Formula  System  Theory  Remark  Result
hydrogen-terminated silicon (100)-(2×1) with one hydrogen atom at each end of every dimer  band of the skeletal bend at Si bonded to C, two O and Si (mixed with the motion of the slab's own bonds; the 3rd highest in wavenumber of 3 such; one mode per cell) at the reacting site after the step Si-H* + SiPh(OMe)3 → Si-SiPh(OMe)2* + MeOH, 1.2 nm² cell  rev-vdW-DF2  not checked against measurements; the product may have lower forms; less sure, as it couples to atoms that were held  infrared intensity (per cell, field normal to the surface) 0.6 km/mol
α-cristobalite SiO2(101) with 4.9 single silanols per nm²  band of the O-H stretch of OH bonded to Si (one mode per cell) at the reacting site after the step O-MoOCl3* + H2S → O-MoOCl2(SH)* + HCl (earlier: MoOCl4 binds at O-H and loses Cl as HCl), 1.6 nm² cell  r2SCAN+rVV10  not checked against measurements; the product may have lower forms  infrared intensity (per cell, field normal to the surface) 33 km/mol
hydroxylated α-Al2O3(0001), with 15.3 bridging OH per nm²  band of the bend of OH bonded to two Al (the highest in wavenumber of 3 such; 6 modes per cell) at the reacting site before the step O-H* + HfBr4 → O-HfBr3* + HBr, 1.4 nm² cell  rev-vdW-DF2  not checked against measurements  infrared intensity (per cell, field normal to the surface) 49 km/mol
(10-10) surface of AlN with one NH2 group bonded to each outermost aluminum and one hydrogen atom to each outermost nitrogen  band of the antisymmetric Al-N stretch of NH bonded to three Al (one mode per cell) at the reacting site after the step N-H* + HfCl4 → N-HfCl3* + HCl, 0.9 nm² cell  r2SCAN+rVV10  not checked against measurements; noisy force constants; the product may have lower forms; less sure, as it couples to atoms that were held  infrared intensity (per cell, field normal to the surface) 0.0 km/mol
amorphous InGaZnO4 with 6.9 OH/nm²  band of the antisymmetric C-H stretch of CH2 bonded to C and N (2 modes per cell) at the reacting site before the step O-H* + O-SiH2(NEt2)* → (O)2SiH2* + HNEt2 (earlier: SiH2(NEt2)2 binds at O-H and loses NEt2 as HNEt2), 1.2 nm² cell  PBEsol  not checked against measurements; one small patch, and a learned potential made the glass; rough, from few k-points  infrared intensity (per cell, summed over both in-plane directions) 18 km/mol
β-Si3N4(0001) (NH2: 6.0 nm⁻², NH: 6.0 nm⁻²)  band of the antisymmetric N-H stretch of hydrogen-bonded NH2 bonded to Ru and Si (one mode per cell) at the reacting site after the step Ru(chd)(CO)3 → Ru(chd)(CO)2* + CO (chd = 1,3-cyclohexadiene), 1.5 nm² cell  rev-vdW-DF2  not checked against measurements; the product may have lower forms  infrared intensity (per cell, field normal to the surface) 0.0 km/mol
(2×2)-O/Ru(0001), 0.25 ML in hcp hollow sites  band of the C-C stretch of CH bonded to two C and Ru (the 3rd highest in wavenumber of 4 such; one mode per cell) at the reacting site after the step RuCp2 → Ru(C5H5)* + C5H5*, 1.0 nm² cell  rev-vdW-DF2  not checked against measurements; another conformer than in r2SCAN+rVV10; the product may have lower forms  infrared intensity (per cell, field normal to the surface) 5.7 km/mol
hydroxylated (001) surface of monoclinic HfO2 with 7.6 bridging OH groups per nm²  band of the bend of OH bonded to two Hf (the 2nd highest in wavenumber of 3 such; 3 modes per cell) at the reacting site after the step O-H* + O-MoO2Cl* → (O)2MoO2* + HCl (earlier: MoO2Cl2 binds at O-H and loses Cl as HCl), 1.1 nm² cell  PBEsol  not checked against measurements; the product may have lower forms  infrared intensity (per cell, field normal to the surface) 56 km/mol
clean (101) surface of anatase TiO2  band of the Mo-O stretch of O bonded to Mo and Ti (one mode per cell) at the reacting site after the step MoO2Cl2 → MoO2Cl* + Cl*, 1.2 nm² cell  PBEsol  not checked against measurements; the product may have lower forms  infrared intensity (per cell, field normal to the surface) 40 km/mol
bare iridium (111) substrate  band of the bend of IrH bonded to 9 Ir and Si (mixed with the Si-Cl stretch of Cl bonded to Ir and Si; the lower in wavenumber of 2 such; one mode per cell) at the reacting site before the step SiH2Cl* → SiH2* + Cl* (earlier: SiH2Cl2 dissociates at its bond to Cl), 1.0 nm² cell  PBEsol  not checked against measurements; one H had left the Si atom beforehand, which the equation doesn't show  infrared intensity (per cell, field normal to the surface) 0.2 km/mol
bare aluminum (111) substrate  band of the Al-N stretch of N bonded to Al and two C (mixed with the symmetric N-C stretch of CH3 bonded to N; one mode per cell) at the reacting site after the step Hf(NMe2)4 → Hf(NMe2)3* + NMe2*, 1.1 nm² cell  r2SCAN+rVV10  not checked against measurements; the product may have lower forms  infrared intensity (per cell, field normal to the surface) 2.6 km/mol
hydrogen-terminated germanium (100)-(2×1) with one hydrogen atom at each end of every dimer  band of the C-H stretch of CH3 bonded to N (the higher in wavenumber of 2 such; one mode per cell) at the reacting site after the step Ge-H* + Hf(NEtMe)4 → Ge-NEtMe* + HfH(NEtMe)3, 1.3 nm² cell  PBEsol  not checked against measurements; the product may have lower forms  infrared intensity (per cell, field normal to the surface) 21 km/mol
2×1 reconstruction of clean Si0.75Ge0.25(001)  band of the symmetric Si-H stretch of SiH3 bonded to Si (one mode per cell) at the reacting site after the step SiH4(g) → SiH3* + H* (at the two atoms of one dimer (bare Si and bare Si)), 2.4 nm² cell  rev-vdW-DF2  not checked against measurements; the product may have lower forms  infrared intensity (per cell, field normal to the surface) 4.1 km/mol
fluorinated monoclinic ZrO2(-111), with 18.0 F per nm²  band of the Zr-F stretch of F bonded to two Zr (mixed with the antisymmetric Zr-F stretch of F bonded to three Zr; the lower in wavenumber of 2 such; 3 modes per cell), 1.3 nm² cell  rev-vdW-DF2  not checked against measurements; less sure, as it couples to atoms that were held  infrared intensity (per cell, field normal to the surface) 2.5 km/mol
clean Si0.5Ge0.5(001)-2×1  band of the torsion of BH2 bonded to Si (one mode per cell) at the reacting site after the step BH3(g) → BH2* + H* (at the two atoms of one dimer (bare Si and bare Si)), 2.5 nm² cell  rev-vdW-DF2  not checked against measurements; the product may have lower forms  infrared intensity (per cell, field normal to the surface) 0.0 km/mol
bare rhodium (111) substrate  band of the rock of NH2 bonded to two Rh (2 modes per cell) at the reacting site after the step N2H4 → NH2* + NH2* (N2H4 dissociates at its N-N bond), 1.0 nm² cell  rev-vdW-DF2  not checked against measurements; the product may have lower forms  infrared intensity (per cell, field normal to the surface) 0.0 km/mol